Ge (space group Fd3̄m), N substituting for Ge at the (111) coherent twin boundary, charge state +1, relative to its bulk site by PBEsol on rescaled r²SCAN geometries (VASP) (remark: not checked against measurements) => site energy at 1.2 Å from the fault center (hexagonal stacking) -0.042 eV, site energy at 2.1 Å from the fault center (cubic stacking) -0.042 eV
Si (space group P63/mmc), Tl on Si's site at the I3 (T2) stacking fault on (0001), charge -1, relative to its site in the bulk by HSE06 on r²SCAN geometries (VASP) (remark: not checked against measurements) => site energy at 1.2 Å from the fault center (hexagonal stacking) 0.015 eV, site energy at 2.0 Å from the fault center (cubic stacking) 0.076 eV
SiC (space group F4̄3m), substitutional Sc on the Si site at the (111) intrinsic stacking fault, -1 charge state, referenced to the corresponding bulk site on the energetically favored side of the polar fault by HSE06 on r²SCAN geometries (VASP) (remark: not checked against measurements; uncertain by about 0.01 eV from the potential step across the fault) => E_site at d = 0.3 Å from the fault center (cation-face side, hexagonal layer) -0.163 eV, relative energy of the site in a hexagonally stacked layer 2.2 Å from the fault centre towards the anion-terminated face -0.031 eV